DFT results

DFT-r2SCAN predicts that LaHgSi (Cmcm) has a number of 3p electrons per silicon atom in filled states of 2.8 and an occupied Si 3p band center relative to the Fermi level of -3.28 eV.

r2SCAN+rVV10 gives NH4TcO4 (I41/a) a single-crystal elastic constant C16 of -4.9 GPa.

r2SCAN shifted to the HSE06 gap predicts that Sr2ZrGeS5 (Cmc21) has a computed blueshift of the absorption onset from the bandgap of 0.47 eV, a direct-transition absorption onset at α = 10 × 10⁴ cm⁻¹ of 2.02 eV, an optical absorption coefficient for vertical transitions at a wavelength of 589 nm of 14 per μm and a limiting efficiency of a 0.5-micrometre-thick solar cell based on the direct absorption spectrum of 16.7 %.

r2SCAN+rVV10 gives Sr<sub>3</sub>Ca<sub>2</sub>YTe<sub>6</sub> (C2/m) a mean Sr Bader volume of 20.3 Å3, a mean Ca Bader volume of 14.8 Å3, a mean Y Bader volume of 17.7 Å3 and a mean Te Bader volume of 49.1 Å3.

r2SCAN+rVV10 predicts that Zr<sub>3</sub>TaSe<sub>8</sub> (R-3m) has an absorptive part of the interband relative permittivity at 0.5 eV of 2.8, an absorptive part of the interband relative permittivity at 0.75 eV of 0.80, an absorptive part of the interband relative permittivity at 1 eV of 0.54, an absorptive part of the interband relative permittivity at 1.25 eV of 3.2, an absorptive part of the interband relative permittivity at 1.5 eV of 6.3 and an absorptive part of the interband relative permittivity at 2 eV of 16.

r2SCAN+U predicts that Sr<sub>2</sub>CrNpO<sub>6</sub> (I4/m) has an effective mass of holes in the a–b plane of 32 m0 and an effective mass of holes in the c direction of 15 m0.

DFT-r2SCAN predicts that Sc<sub>4</sub>Pt<sub>5</sub>Cu (P4/mmm) has a formation enthalpy of -1.1 eV per atom.

DFT-r2SCAN gives NiRh<sub>4</sub>ZnGa<sub>2</sub> (P4/mmm) a mean Ni Bader volume of 10.3 Å3, a mean Rh Bader volume of 15.8 Å3, a mean Zn Bader volume of 10.1 Å3 and a mean Ga Bader volume of 10.8 Å3.

r2SCAN+U predicts that FeIn<sub>2</sub>SbO<sub>7</sub> (Imma) has a B/G ratio of 2.35, a longitudinal sound velocity of 6.63 km s⁻¹, a transverse elastic wave velocity v<sub>t</sub> of 3.45 km s⁻¹, an average acoustic velocity of 3.86 km s⁻¹, a Debye temperature (Θ<sub>D</sub>) of 508 K and a minimal lattice thermal conductivity (k<sub>min</sub>) of 1.5 W/(m·K).

r2SCAN+rVV10 predicts that C<sub>9</sub>H<sub>27</sub>Si<sub>3</sub>Sn (R32) has an in-plane (ab) electron effective mass of 0.64 m0 and an effective electron mass in the c direction of 2.5 m0.

DFT-r2SCAN predicts that Co5Ir (Cmmm) has a density of states at the Fermi level of 0.77 per eV per atom.

DFT-r2SCAN gives LaAuAl (Imm2) a reflectance (λ = 450 nm) of 53 %, a reflectance (λ = 550 nm) of 51 %, a reflectance (λ = 633 nm) of 51 % and a reflectance (λ = 650 nm) of 52 %.